Task: estimate the HSE result for interstitial Ir in β-Si3N4 in P63/m (charge +1, spin 1, about S6 symmetry, nucleus: N with 3 Si at 1.76 Å and 1 Ir at 2.46 Å, 2.46 Å from the atom with the most spin, mean of 6 alike).
Answer: principal ¹⁴N hyperfine value (smallest in size) 7.27 MHz, principal ¹⁴N hyperfine value (middle in size) 7.30 MHz, principal ¹⁴N hyperfine value (largest in size) 13.3 MHz and core-polarization part of the isotropic ¹⁴N hyperfine coupling -1.61 MHz

Q: What does HSE give for an interstitial Mo atom (Mo_i) in hexagonal gallium nitride (charge +3, spin 3/2, about Cs symmetry, nucleus: N with 3 Ga at 1.95 to 1.98 Å and 1 Mo at 2.04 Å, 2.04 Å from the atom with the most spin)?
A: The principal ¹⁴N hyperfine value (smallest in size) is 1.54 MHz, the principal ¹⁴N hyperfine value (middle in size) is -2.54 MHz, the principal ¹⁴N hyperfine value (largest in size) is 3.12 MHz and the core-polarization part of the isotropic ¹⁴N hyperfine coupling is -2.82 MHz.

Q: What does HSE give for substitutional Be on the Al site adjacent to a missing N atom (BeAl–VN) in wurtzite aluminum nitride in No. 186 (charge -1, spin 1/2, about Cs symmetry, nucleus: N with 4 Al at 1.88 to 1.91 Å, 1.91 Å from the atom with the most spin, mean of 2 alike)?
A: The principal ¹⁴N hyperfine value (smallest in size) is 13.9 MHz, the principal ¹⁴N hyperfine value (middle in size) is 14.1 MHz, the principal ¹⁴N hyperfine value (largest in size) is 17.6 MHz and the core-polarization part of the isotropic ¹⁴N hyperfine coupling is -0.82 MHz.

Task: estimate the HSE result for Al on B's site next to B on N's site in h-BN in P63/mmc (at the measured lattice, charge +3, spin 1/2, about Cs symmetry, nucleus: N with 3 B at 1.43 to 1.49 Å, 3.17 Å from the atom with the most spin, mean of 2 alike).
Answer: principal ¹⁴N hyperfine value (smallest in size) 0.06 MHz, principal ¹⁴N hyperfine value (middle in size) -0.15 MHz, principal ¹⁴N hyperfine value (largest in size) 4.13 MHz and core-polarization part of the isotropic ¹⁴N hyperfine coupling -1.30 MHz

Task: estimate the HSE result for Ga on As's site next to N on As's site in zinc-blende GaAs in F-43m (charge -1, spin 1/2, about C1 symmetry, nucleus: N with 4 Ga at 2.03 to 2.07 Å, part of the defect, 3.96 Å from the atom with the most spin).
Answer: principal ¹⁴N hyperfine value (smallest in size) -0.82 MHz, principal ¹⁴N hyperfine value (middle in size) -1.11 MHz, principal ¹⁴N hyperfine value (largest in size) -1.41 MHz and core-polarization part of the isotropic ¹⁴N hyperfine coupling 0.06 MHz

Q: What does HSE give for substitutional C on the N site adjacent to an O-on-N antisite defect (CN–ON) in sinoite (disilicon dinitride oxide) (charge +1, spin 1/2, about C1 symmetry, nucleus: N with 3 Si at 1.69 to 1.74 Å, 2.82 Å from the atom with the most spin)?
A: The principal ¹⁴N hyperfine value (smallest in size) is 5.67 MHz, the principal ¹⁴N hyperfine value (middle in size) is 5.72 MHz, the principal ¹⁴N hyperfine value (largest in size) is 10.9 MHz and the core-polarization part of the isotropic ¹⁴N hyperfine coupling is -1.50 MHz.